clean Cu(111) vs. amorphous SiO$_2$ with 4.1 OH/nm², initial uptake of tetrakis(ethylmethylamido)hafnium after the inhibitor butanethiol (100 Pa; a full layer wherever it stays), precursor pressure at the surface 10 Pa / transition-state theory on rev-vdW-DF2//r²SCAN+rVV10 (no better than guessing on published processes) (remark: this method missed its lab check on sticking probabilities; first steps on ideal surfaces, not a film's selectivity; one patch of a glass that a learned potential made; the limits are for a further step that takes 1 s or no time; the slab has a lower form; this approach missed its lab check on selectivity; uptake on Cu(111) is rough; uptake on SiO2 may be too high) / lower limit of log10 r$_{uptake}$(Cu(111)) − log10 r$_{uptake}$(SiO$_2$) at 150 °C: -41.7 / lower limit of log10 r$_{uptake}$(Cu(111)) − log10 r$_{uptake}$(SiO$_2$) at 250 °C: -35.3 / upper limit of log10 of the uptake rate on Cu(111) over that on SiO$_2$ at 150 °C: -28.1 / upper limit of log10 of the uptake rate on Cu(111) over that on SiO$_2$ at 250 °C: -24.3